Simulation summary

According to PET-OMAD-S (machine-learned potential), orthorhombic Au2Y3Zn3 (space group Cmcm, no. 63) has a formation energy of -0.60 eV/atom. At the PBEsol level, trigonal BiNa3 (space group P-3c1, no. 165) shows a formation energy of -0.38 eV/atom. In the lab, BiNa3 (P63/mmc) shows a formation enthalpy of -190.5 kJ/mol. At the PBEsol level, Ni6In2N (space group Fm-3m) shows a formation energy of -0.16 eV/atom. At the PET-MAD-S 1.6 (machine-learned potential) level, tetragonal BrI4Na5 (space group I4/mmm, no. 139) shows a formation energy of -1.66 eV/atom. According to r2SCAN, orthorhombic GaNaO2 (space group Pna21, no. 33) has a formation energy of -2.06 eV/atom. According to PBEsol, Hf5TaAg2 (space group P-4m2) has a formation energy of 0.04 eV/atom. According to HSE06, tetragonal As2CaCoRu (space group I-4m2, no. 119) (remark: doubtful: it includes the strain energy of another functional's geometry) has a formation energy of -0.60 eV/atom. According to r2SCAN, monoclinic Be3Mg3NiO8 (space group C2/m, no. 12) has a formation energy of -2.26 eV/atom. According to HSE06, BaCaBiBr (space group R-3m) has a formation energy of -1.62 eV/atom. At the r2SCAN level, tetragonal GaIn6N7 (space group I-4m2, no. 119) shows a formation energy of -0.14 eV/atom. According to PBEsol, monoclinic FeSc5 (space group C2/m, no. 12) has a formation energy of -0.05 eV/atom. According to r2SCAN, monoclinic LaS3Y (space group P21/m, no. 11) has a formation energy of -2.48 eV/atom. According to vdW-DF3-opt1, tetragonal Au8Rh (space group I4/mmm, no. 139) (remark: doubtful: it includes the strain energy of another functional's geometry) has a formation energy of 0.05 eV/atom. At the r2SCAN level, rhombohedral Ba2Ga2SrZn2 (space group R-3m, no. 166) shows a formation energy of -0.37 eV/atom. According to HSE06, tetragonal CoPt5 (space group P4/mmm, no. 123) (remark: doubtful: it includes the strain energy of another functional's geometry) has a formation energy of -0.21 eV/atom. According to r2SCAN, IrSn2Pb2 (space group Pnc2) has a formation energy of -0.06 eV/atom.